HSE03 run on KLiO4W (space group I-4) (remark: doubtful) finished: hole mass (harmonic mean over directions) = 5.678 m_e
PBEsol+DMFT run on MgRuO4 (space group I41/amd) finished: largest lasting moment of a d shell in the paramagnet = 0.997 μB, largest instantaneous moment of a d shell = 1.827 μB
rVV10 run on UO2Br (space group Cmcm) finished: largest spin moment on one atom = 0.862 μB
SCAN run on Ni3PtSi4 (space group Cmc21) finished: theoretical band gap = 0.00 eV